Simulation summary

r²SCAN-D4//ωB97X-D3(BJ) run on the product complex of the gas-phase reaction NH3 + SiF(OSiH3)3 → HF + Si(NH2)(OSiH3)3, singlet; second reactant: a molecular model of a fluoride; surface modeled: silica (remark: not checked against measurements) finished: H_rel (298 K, separated reactants as zero) = 38.2 kJ mol⁻¹
PW6B95-D3(BJ)//ωB97X-D3(BJ) run on product complex of the gas-phase reaction Al(CH3CH(CH3)O)(CH3)2 + Si(OCH3)(OSiH3)3 → Al(CH3O)(CH3)2 + Si(OSiH3)3(OCH(CH3)2), singlet; second reactant: a molecular model of a methoxy group; surface modeled: silica (remark: not checked against measurements) finished: H_rel (298 K, separated reactants as zero) = -113.1 kJ mol⁻¹
ωB97M-V//ωB97X-D3(BJ) run on precursor complex for gas-phase conversion of CH3CH2OH and Si(NH2)4 into NH3 and Si(NH2)3(OCH2CH3), singlet; second reactant: a molecular model of an amino group; surface modeled: silicon nitride (remark: not checked against measurements) finished: H_rel (298 K, separated reactants as zero) = -28.1 kJ mol⁻¹
ωB97M-V//ωB97X-D3(BJ) run on post-reaction complex of the ligand exchange AlH(CH3)2 + Zn(C2H5)2 → AlH(C2H5)(CH3) + Zn(C2H5)(CH3) in the gas phase, singlet (remark: not checked against measurements) finished: H_rel (298 K, separated reactants as zero) = -87.1 kJ mol⁻¹
ωB97M-V//ωB97X-D3(BJ) run on reactant complex of the gas-phase reaction Ru(chd)(CO)2 + Si(OH)2(OSiH3)2 → RuH(OSi(OH)(OSiH3)2)(chd)(CO)2, singlet; second reactant: a molecular model of a geminal silanol; surface modeled: silica; chd: 1,3-cyclohexadiene (remark: not checked against measurements) finished: H_rel (298 K, separated reactants as zero) = -129.3 kJ mol⁻¹
PBE0-D3(BJ)//ωB97X-D3(BJ) run on the product complex of the gas-phase ligand exchange GeCl4 + AlI3 → GeCl3I + AlClI2, singlet (remark: not checked against measurements) finished: H_rel (298 K, separated reactants as zero) = -52.8 kJ mol⁻¹
PW6B95-D3(BJ)//ωB97X-D3(BJ) run on reactant-side complex (gas-phase oxidative addition, Ru(CO)3 + NH3 → RuH(NH2)(CO)3), singlet (remark: not checked against measurements) finished: H_rel (298 K, separated reactants as zero) = -138.9 kJ mol⁻¹
r²SCAN-D4//ωB97X-D3(BJ) run on reactant complex of the gas-phase ligand exchange Ru(Me-amd)2(CO)2 + Al(CH3)3 → Ru(Me-amd)(CH3)(CO)2 + Al(Me-amd)(CH3)2, singlet; Me-amd: N,N'-dimethylacetamidinate (remark: not checked against measurements) finished: H_rel (298 K, separated reactants as zero) = -95.1 kJ mol⁻¹